Simulation summary

At the MACE-MPA-0 (machine-learned potential) level, La3Sb8Y5 (space group No. 166) shows a lowest optical phonon at the zone centre (negative if imaginary) of 61.38 cm⁻¹.

According to GGA-PBEsol, Ba3SnTe4 (space group No. 25) has a lowest optical phonon at the zone centre (negative if imaginary) of 24.92 cm⁻¹.

At the r2SCAN+D3(BJ) level, 2H-SnS2 (space group P-3m1) shows a lowest optical phonon at the zone centre (negative if imaginary) of 209.0 cm⁻¹.

At the GGA-PBEsol level, Al4B3As7 (space group Imm2) shows a lowest optical phonon at the zone centre (negative if imaginary) of 59.57 cm⁻¹.

According to PET-OMat-S (machine-learned potential), Al3As2Ga5P6 (space group No. 8) has a lowest optical phonon at the zone centre (negative if imaginary) of 64.52 cm⁻¹.

According to MACE-MPA-0 (machine-learned potential), AlIn5P4Sb2 (space group No. 8) has a lowest optical phonon at the zone centre (negative if imaginary) of 39.14 cm⁻¹.

At the GFN1-xTB (tight binding) level, Ag2ZnBr2I2 (space group P1) shows a lowest optical phonon at the zone centre (negative if imaginary) of 38.23 cm⁻¹.

According to SevenNet-0 (machine-learned potential), As4BIn4P (space group No. 44) has a lowest optical phonon at the zone centre (negative if imaginary) of 33.72 cm⁻¹.

According to SevenNet-0 (machine-learned potential), C3Ge4HfSi6 (space group No. 8) has a lowest optical phonon at the zone centre (negative if imaginary) of 40.42 cm⁻¹.

According to GGA-PBEsol, CdSb2O6 (space group P-31m) has a lowest optical phonon at the zone centre (negative if imaginary) of 111.9 cm⁻¹, a mean electronic relative permittivity of 4.259 and a long-wavelength refractive index (mean over directions) of 2.064.

At the HSE06+D3 level, C6H3I3 (space group No. 19) (at 1.5 GPa) shows a lowest optical phonon at the zone centre (negative if imaginary) of 22.89 cm⁻¹.

According to rev-vdW-DF2, Ga2SeTe (space group No. 156) has a lowest optical phonon at the zone centre (negative if imaginary) of 22.27 cm⁻¹.